Simulation summary

a fit to the RPA's screening (on r2SCAN's bands) gives Mg2ZnSeS2 (Cmc21) a screening wave vector of 1.20 Å⁻¹. a fit to the RPA's screening (on r2SCAN's bands) predicts that Ag2GeS4Sr (I-42m) has a screening wave vector of 1.27 Å⁻¹. a fit to the RPA's screening (on r2SCAN's bands) gives CdGaPS (Pca21) a screening wave vector of 1.23 Å⁻¹. a fit to the RPA's screening (on r2SCAN's bands) predicts that LiNbO3-type magnesium metastannate has a screening wave vector of 1.43 Å⁻¹. a fit to the RPA's screening (on r2SCAN's bands) predicts that O6SnTi2 (P42/mnm) has a screening wave vector of 1.42 Å⁻¹. a fit to the RPA's screening (on r2SCAN's bands) gives Pb3S4Sr (R-3m) a screening wave vector of 1.20 Å⁻¹. a fit to the RPA's screening (on r2SCAN's bands) predicts that Be2CdHgS4 (I-42m) has a screening wave vector of 1.28 Å⁻¹. a fit to the RPA's screening (on r2SCAN's bands) gives FMg5O12P3 (P63/m) a screening wave vector of 1.47 Å⁻¹. a fit to the RPA's screening (on r2SCAN's bands) gives MgO5Sn2 (Cmcm) a screening wave vector of 1.36 Å⁻¹. a fit to the RPA's screening (on r2SCAN's bands) gives Cu2GaAlSe4 (I-4) a screening wave vector of 1.22 Å⁻¹. a fit to the RPA's screening (on r2SCAN's bands) predicts that Al3As2CuSe2 (P-4m2) has a screening wave vector of 1.20 Å⁻¹. a fit to the RPA's screening (on r2SCAN's bands) predicts that wurtzstannite Cu2GeHgS4 has a screening wave vector of 1.26 Å⁻¹.